First-principles data

With r²SCAN+U+rVV10, we obtain for Cs2VI5 (Fmm2) a me* (DOS) of 15 m_0, a CB effective density of states at 300 K of 1.4e+21 cm^-3, a gap to the next-higher conduction band in the same spin channel of 0.28 eV, an effective mass of holes of 1.6 m_0, a mdh* of 2.4 m_0 and an effective density of states in the valence band at 300 K of 9.3e+19 cm^-3. Calculations on Cs3UF7 (Cm) with r²SCAN+U yield a me* (DOS) of 24 m_0, a CB effective density of states at 300 K of 2.9e+21 cm^-3, a gap to the next-higher conduction band in the same spin channel of 0.14 eV, an energy separation to the opposite-spin conduction band minimum of 0.89 eV, a mdh* of 24 m_0 and an effective density of states in the valence band at 300 K of 3e+21 cm^-3. With r²SCAN, we obtain for Mg2OS (Pmmn) a me* (DOS) of 0.61 m_0, a CB effective density of states at 300 K of 1.2e+19 cm^-3, an energy offset of the second conduction band from the first of 0.15 eV, an effective mass of holes of 0.80 m_0, a mdh* of 3.5 m_0 and an effective density of states in the valence band at 300 K of 1.6e+20 cm^-3. Calculations on YAl6Si18O2N30 (P1) with r²SCAN yield a me* (DOS) of 9.8 m_0, a CB effective density of states at 300 K of 7.7e+20 cm^-3, a gap to the next-higher conduction band in the same spin channel of 3.68 eV, an effective mass of holes of 4.1 m_0, a mdh* of 3.6 m_0 and an effective density of states in the valence band at 300 K of 1.7e+20 cm^-3. Calculations on CuGaAl4Se8 (P-42m) with r²SCAN yield a me* (DOS) of 0.31 m_0, a CB effective density of states at 300 K of 4.3e+18 cm^-3, an energy offset of the second conduction band from the first of 0.42 eV, an effective mass of holes of 1.5 m_0, a mdh* of 4.8 m_0 and an effective density of states in the valence band at 300 K of 2.6e+20 cm^-3. Calculations on Na4CoIr3S8 (R-3m) with r²SCAN yield a me* (DOS) of 1.7 m_0, a CB effective density of states at 300 K of 5.8e+19 cm^-3, an energy offset of the second conduction band from the first of 0.51 eV, an effective mass of holes of 1.5 m_0, a mdh* of 5.1 m_0 and an effective density of states in the valence band at 300 K of 2.9e+20 cm^-3. With r²SCAN+rVV10, we obtain for Hg2SnCl2 (R-3m) a me* (DOS) of 0.35 m_0, a CB effective density of states at 300 K of 5.3e+18 cm^-3, an energy offset of the second conduction band from the first of 1.83 eV, an effective mass of holes of 0.83 m_0, a mdh* of 1.4 m_0 and an effective density of states in the valence band at 300 K of 4.2e+19 cm^-3. With r²SCAN, we obtain for TlLa(CO3)2 (C2/c) a me* (DOS) of 8.6 m_0, a CB effective density of states at 300 K of 6.3e+20 cm^-3, an energy offset of the second conduction band from the first of 0.00 eV, an effective mass of holes of 3.8 m_0, a mdh* of 11 m_0 and an effective density of states in the valence band at 300 K of 9e+20 cm^-3. Calculations on Cu3Fe2(SeO3)6 (P21/c) with r²SCAN+U yield a me* (DOS) of 18 m_0, a CB effective density of states at 300 K of 1.9e+21 cm^-3, a gap to the next-higher conduction band in the same spin channel of 0.00 eV, an effective mass of holes of 16 m_0, a mdh* of 11 m_0 and an effective density of states in the valence band at 300 K of 8.8e+20 cm^-3. With r²SCAN+rVV10, we obtain for Lu2NCl3 (C2/m) a me* (DOS) of 1.5 m_0, a CB effective density of states at 300 K of 4.6e+19 cm^-3, an energy offset of the second conduction band from the first of 1.44 eV, an effective mass of holes of 2.6 m_0, a mdh* of 8.1 m_0 and an effective density of states in the valence band at 300 K of 5.8e+20 cm^-3. With r²SCAN+rVV10, we obtain for BNH3F3 (Pbca) a me* (DOS) of 0.61 m_0, a CB effective density of states at 300 K of 1.2e+19 cm^-3, an energy offset of the second conduction band from the first of 1.49 eV, an effective mass of holes of 9.3 m_0, a mdh* of 9.4 m_0 and an effective density of states in the valence band at 300 K of 7.3e+20 cm^-3. Calculations on Pr2OCl3 (C2/m) with r²SCAN+rVV10 yield a me* (DOS) of 7.1 m_0, a CB effective density of states at 300 K of 4.8e+20 cm^-3, an energy offset of the second conduction band from the first of 0.17 eV, an effective mass of holes of 31 m_0, a mdh* of 17 m_0 and an effective density of states in the valence band at 300 K of 1.8e+21 cm^-3. With r²SCAN+U+rVV10, we obtain for CsPbCoCl5 (C2/c) a me* (DOS) of 7.9 m_0, a CB effective density of states at 300 K of 5.5e+20 cm^-3, a gap to the next-higher conduction band in the same spin channel of 0.01 eV, an effective mass of holes of 1.9 m_0, a mdh* of 2.9 m_0 and an effective density of states in the valence band at 300 K of 1.2e+20 cm^-3. Calculations on RbCuPS4 (I4/mcm) with r²SCAN+rVV10 yield a me* (DOS) of 7.9 m_0, a CB effective density of states at 300 K of 5.6e+20 cm^-3, a gap to the next-higher conduction band in the same spin channel of 0.00 eV, an effective mass of holes of 2.9 m_0, a mdh* of 6.8 m_0 and an effective density of states in the valence band at 300 K of 4.4e+20 cm^-3. With r²SCAN+rVV10, we obtain for K2NdTbSe4 (P2/m) a me* (DOS) of 0.99 m_0, a CB effective density of states at 300 K of 2.5e+19 cm^-3, an energy offset of the second conduction band from the first of 0.03 eV, an effective mass of holes of 0.73 m_0, a mdh* of 1.4 m_0 and an effective density of states in the valence band at 300 K of 4e+19 cm^-3. Calculations on Sr2ZrVO6 (P21/c) with r²SCAN+U yield a me* (DOS) of 1.6 m_0, a CB effective density of states at 300 K of 5e+19 cm^-3, a gap to the next-higher conduction band in the same spin channel of 0.00 eV, an energy separation to the opposite-spin conduction band minimum of 0.62 eV, an effective mass of holes of 6.0 m_0 and a mdh* of 8.5 m_0.